Calculated properties

Crystal	Symmetry	Theory	Magnetization M [μB/atom]
ThPt<sub>2</sub>Ge<sub>2</sub>	I4/mmm, no. 139	r2SCAN+rVV10	0.00
Rh<sub>2</sub>GaSn<sub>2</sub>	P-3m1, no. 164	r2SCAN meta-GGA	0.00
KTh<sub>3</sub>As<sub>4</sub>	R-3m, no. 166	r2SCAN meta-GGA	0.00
NiAs-type ScTe	-	DFT (PBE)	0.00